Computed values

Formula, Case, Method, Remark, Only stable charge state within the gap of amorphous InGa3Zn2O8 [e]
Sn on Ga's site near the interface of amorphous HfO2 on amorphous InGa3Zn2O8, "6.3 Å into the amorphous InGa3Zn2O8 from interface 1, at a site bonded to 5 O", TASK, one site in one model; shallow levels aren't counted, 1